Al2NP (space group Pmc21, No. 26) was studied in PET-OMAD-S+D3(BJ) (machine-learned potential), where its softest optical mode frequency at q = 0 (negative if unstable) equals 119.4 1/cm.
ZnHg2Cd2S5 (space group I-4m2, No. 119) was studied in SevenNet-l3i5+D3(BJ) (machine-learned potential), where its softest optical mode frequency at q = 0 (negative if unstable) equals 25.01 1/cm.
Within MACE-MPA-0 (machine-learned potential), Mg2Sc6O (space group Fm-3m) is found to have a softest optical mode frequency at q = 0 (negative if unstable) of 73.73 1/cm.
AlNi4 (space group Imma, No. 74) was studied in MACE-MPA-0 (machine-learned potential), where its softest optical mode frequency at q = 0 (negative if unstable) equals -39.40 1/cm.
Within DFT-PBEsol, SnPd2Pt2 (space group C2/m, No. 12) is found to have a softest optical mode frequency at q = 0 (negative if unstable) of 100.7 1/cm.
Pb3CdSeTe3 (space group Cm) was studied in DFT-PBEsol, where its softest optical mode frequency at q = 0 (negative if unstable) equals 33.76 1/cm.
Y2GeCl2 (space group R-3m, No. 166) was studied in rVV10, where its softest optical mode frequency at q = 0 (negative if unstable) equals 97.22 1/cm.
NiRh3Ru4 (space group P-6m2, No. 187) was studied in DFT-PBEsol, where its softest optical mode frequency at q = 0 (negative if unstable) equals 56.94 1/cm.
VMg2I6 (space group C2/m, No. 12) was studied in MACE-MPA-0+D3(BJ) (machine-learned potential), where its softest optical mode frequency at q = 0 (negative if unstable) equals 44.65 1/cm.
Cu3NiCo3 (space group I4mm, No. 107) was studied in PET-OMat-S (machine-learned potential), where its softest optical mode frequency at q = 0 (negative if unstable) equals 81.79 1/cm.
Within rVV10, MoWS2Se2 (space group C2/m, No. 12) is found to have a softest optical mode frequency at q = 0 (negative if unstable) of 18.89 1/cm.
Within DFT-PBEsol, Sc6N5 (space group C2/m, No. 12) is found to have a softest optical mode frequency at q = 0 (negative if unstable) of 225.8 1/cm.
Sn3InAg (space group C2/m, No. 12) was studied in SevenNet-0 (machine-learned potential), where its softest optical mode frequency at q = 0 (negative if unstable) equals 17.59 1/cm.
Within Stillinger-Weber (force field), HgZnS2 (space group Cm) is found to have a softest optical mode frequency at q = 0 (negative if unstable) of 57.68 1/cm.
Within DFT-PBEsol, MnSnAgTe3 (space group P21/m, No. 11) is found to have a softest optical mode frequency at q = 0 (negative if unstable) of 26.57 1/cm.
Ga2ZnLa2 (space group C2/m, No. 12) was studied in DFT-PBEsol, where its softest optical mode frequency at q = 0 (negative if unstable) equals 45.08 1/cm.
Au2In (space group I4/mcm) was studied in DFT-PBEsol, where its softest optical mode frequency at q = 0 (negative if unstable) equals 32.60 1/cm.
Within DFT-PBEsol, Sn5SSe4 (space group C2/m) is found to have a softest optical mode frequency at q = 0 (negative if unstable) of 32.88 1/cm.
Within SevenNet-0 (machine-learned potential), Al4CoY2Ge2 (space group I4/mmm, No. 139) is found to have a softest optical mode frequency at q = 0 (negative if unstable) of 61.92 1/cm.
Al2AgPtTi2 (space group P-6m2, No. 187) was studied in PET-OMat-S (machine-learned potential), where its softest optical mode frequency at q = 0 (negative if unstable) equals 76.17 1/cm.
Sn2Pd4ScMg (space group R-3m, No. 166) was studied in DFT-PBEsol, where its softest optical mode frequency at q = 0 (negative if unstable) equals 57.66 1/cm.
Within DFT-PBEsol, IrAsTe (space group Pmn21, No. 31) is found to have a softest optical mode frequency at q = 0 (negative if unstable) of 95.37 1/cm.
Within PET-OMat-S (machine-learned potential), Co2NbSc (space group P4/mmm, No. 123) is found to have a softest optical mode frequency at q = 0 (negative if unstable) of 127.3 1/cm.
Within SevenNet-l3i5 (machine-learned potential), Al4Ru5Cr (space group P4/mmm, No. 123) is found to have a softest optical mode frequency at q = 0 (negative if unstable) of 59.77 1/cm.
NbW2Mo (space group F-43m) was studied in DFT-PBEsol, where its softest optical mode frequency at q = 0 (negative if unstable) equals 182.3 1/cm.
Within DFT-PBEsol, Al4Pt2Ti (space group R-3m, No. 166) is found to have a softest optical mode frequency at q = 0 (negative if unstable) of 78.92 1/cm.
AgCs3F4 (space group Immm, No. 71) was studied in SevenNet-0 (machine-learned potential), where its softest optical mode frequency at q = 0 (negative if unstable) equals 16.31 1/cm.
Within MACE-MPA-0 (machine-learned potential), Ga2VNb3C2 (space group P3m1, No. 156) is found to have a softest optical mode frequency at q = 0 (negative if unstable) of 79.12 1/cm.
Within SevenNet-0 (machine-learned potential), Zr2TaC2N (space group P3m1) is found to have a softest optical mode frequency at q = 0 (negative if unstable) of 89.73 1/cm.
Within DFT-PBEsol, Sr2CaAg3 (space group P-3m1) is found to have a softest optical mode frequency at q = 0 (negative if unstable) of 36.23 1/cm.
PtTlAsO6 (space group P312, No. 149) was studied in DFT-PBEsol, where its softest optical mode frequency at q = 0 (negative if unstable) equals 97.68 1/cm.
Within DFT-PBEsol, AlIrTaLi (space group F-43m, No. 216) is found to have a softest optical mode frequency at q = 0 (negative if unstable) of 171.9 1/cm.